Computed values

[RPBE ΔSCF on r2SCAN+rVV10 geometries] clean (111) surface of iridium, surface Ir atom (bonded to H and 9 Ir; 0.1 Å above the adsorbate-free surface's top heavy atom) beside intact adsorbed AlHMe2, θ = 0.98 nm⁻² (remark: its lab check passed, but had no case like this; at best metastable, as a reacted form is lower): Ir 4f7/2 BE (vs. EF, one-point calibration to experiment) = 60.50 eV, iridium 4f7/2 core-electron binding energy shift (ΔCEBE) from the same level in the substrate = -0.30 eV
[rev-vdW-DF2] SiHCl3 adsorbed on Si-terminated Mo3Si(110) precovered with 8.9 Cl per nm², 1.35 nm² cell (remark: this method missed its lab check on clean surfaces; it binds differently on the clean surface): change in adsorption energy relative to the clean surface (positive = weaker binding) = 0.19 eV
[HSE06 ΔSCF] SiO2 on Si(111), Si atom (bonded to 4 O at 1.60 to 1.63 Å; 3.7 Å from the defect's centre; 1.7 Å into the amorphous SiO2 from the interface) at interstitial H (charge 0; spin moment 1 μB; 2.0 Å into the amorphous SiO2 from the interface) in a stack (remark: atoms' shifts narrowly missed their lab check; one small model of the interface; the mean of any spin-split line; a bond of the stack has broken; the frozen core made Si's shifts 12% too large in test molecules): ΔBE (Si 2p, same atom, with defect minus without) = 0.01 eV
[r2SCAN on HSE06 geometries] zincblende GaAs, S replacing As complexed with a Ga vacancy, charge -1, spin 1/2, about Cs symmetry, nucleus: As with 4 Ga at 2.45 to 2.47 Å, 4.17 Å from the atom with the most spin, mean of 2 alike: net spin within the atom's Voronoi cell = 0.022 electrons
[harmonic transition-state theory on rev-vdW-DF2] reaction of adsorbed ZrCl4 with adsorbed SiI3 to adsorbed ZrCl3 and adsorbed SiClI3 on Si-terminated ZrSi2(021) (axes c < a < b) (remark: this method missed its lab check on barriers; close to its periodic image, so may depend on the cell's size; only an estimate, as no saddle converged; further bonds break past the saddle): log10 of the forward reaction rate per site in s⁻¹ at unit coverages and 200 °C = 0.6, log10 of the forward reaction rate per site in s⁻¹ at unit coverages and 300 °C = 2.8, log10 of the forward reaction rate per site in s⁻¹ at unit coverages and 400 °C = 4.4, log10(k_rev/s⁻¹) at 300 °C, per site at unit coverages = 9.6
[r²SCAN] C on N's site with added H near the interface of Al2O3 on GaN(0001), 6.1 Å from the Al2O3/N-face GaN(000-1) interface (interface 2), on the GaN side (remark: one site in one model; this method missed its lab check): relaxed C-H bond length, charge 0 = 1.095 Å, harmonic ν(C-H) at charge state 0 = 3013 cm^-1, anharmonic C–H stretching frequency, charge state 0 = 2880 cm^-1, harmonic C-D bond-stretching wavenumber, charge state q = 0 = 2212 cm^-1, anharmonic C-D LVM wavenumber, q = 0 = 2140 cm^-1
[r2SCAN on HSE06 geometries] β-Ga2O3 (space group C2/m), Ag replacing Ga, charge -1, spin 1/2, on the Ga site with 6 O at a mean 2.00 Å, about C1 symmetry, nucleus: O with 3 Ga at 1.85 to 2.07 Å and 1 Ag at 2.14 Å, 2.14 Å from the atom with the most spin: electric quadrupole interaction constant eQV_zz/h of O-17 = -2.03 MHz, net spin within the atom's Voronoi cell = 0.135 electrons
[PBEsol on HSE06+D3(BJ) geometries] amorphous HfO2 on single-layer WS2, O vacancy (charge +1; spin moment 1 μB; 3.2 Å into the amorphous HfO2 from the interface; nearest its centre are Hf at 1.9 Å, Hf at 2.0 Å and O at 2.4 Å) in a stack (remark: atoms' shifts narrowly missed their lab check; one small model of the interface): defect-induced O 1s BE shift in the initial-state approximation (one atom, 3.0 Å from the defect center) = 0.27 eV, defect-induced O 1s BE shift in the initial-state approximation (one atom, 3.2 Å from the defect center) = 0.25 eV, defect-induced Hf 4f BE shift in the initial-state approximation (one atom, 3.2 Å from the defect center) = 0.17 eV, initial-state ΔBE(O 1s) due to the defect (avg. of 2 atoms, 3.3 Å from defect center) = 0.16 eV, defect-induced O 1s BE shift in the initial-state approximation (one atom, 3.4 Å from the defect center) = 0.25 eV, defect-induced Hf 4f BE shift in the initial-state approximation (one atom, 3.5 Å from the defect center) = 0.20 eV
[r2SCAN+rVV10] hydroxylated α-Al2O3(0001) (15.3 bridging OH/nm²), gain peak (mostly the umbrella of CH3 bonded to Al; the higher in wavenumber of 2 such) in the infrared difference spectrum (after less before, reacting groups only, field normal to the surface, 20 cm-1 line width) of the step O-SiMe3* + Al2Me6 → O-Al2Me5* + SiMe4 (earlier: SiMe3(NMe2) binds at O-H and loses NMe2 as HNMe2), computational cell 1.4 nm² in area (remark: not checked against measurements; the product may have lower forms): ΔIIR gained per cell (equal-height single line) = 21 km/mol
[r²SCAN] 3C-SiC (space group F-43m), Al replacing Si complexed with B replacing Si, minimum-energy configuration at every charge state (remark: the pair may not be bound; not checked against measurements): defect relaxation volume in charge state -2 at EF = E_VBM = -2.1 Å³, relaxation volume (charge state -2, electron reservoir at the CBM) = -1.2 Å³, lower bound over defect orientations of the formation energy change per unit tensile biaxial strain in the (001) plane, charge -2, Fermi level at VBM = 35 meV/%, biaxial strain coefficient of the defect formation energy ((001) plane, tensile positive), highest value over all orientations, charge state -2, Fermi energy at the valence-band edge = 44 meV/%, strain sensitivity of the defect formation energy under [110] uniaxial tensile stress, signed minimum over orientations (q = -2, Fermi level at VBM) = 17 meV/%, formation energy change per unit tensile strain under [110] uniaxial stress, highest value over orientations, q = -2, EF at the valence band maximum = 26 meV/%
[PBE0-D3(BJ) on r2SCAN+rVV10 geometries] amorphous hydrogenated silicon with 10 at.% hydrogen content (simulated as H12Si108), reaction Si-Si + CH3OH → Si-OCH3 + H-Si of one molecule with one Si-Si bond, one Si–Si bond (2.47 Å) chosen for a low-lying TS, with 4 Si around the attacked atom and 4 Si around the leaving atom, whose other bonds lie at 102°, 104° and 135° to it (remark: barely checked against measurements; a learned potential made the glass; other bonds change too; some cells of the glass have a lower form; probably about 0.2 eV too low, to judge by coupled cluster on molecules; the highest of 3 saddles): transition-state energy relative to the gas-phase molecule and pristine glass = 0.45 eV
[r2SCAN+rVV10] Mg diffusion along the coincidence interface of Cu(111) with two sheets of graphene, 12:13 surface unit cell match, twist angle 16.1°, graphene strain -1.5% and -1.5% (remark: the same calculation in r2SCAN missed its lab check; an idealized interface): ΔE for moving the solute from its most stable bulk Cu site to the segregation site (negative = downhill) = -0.54 eV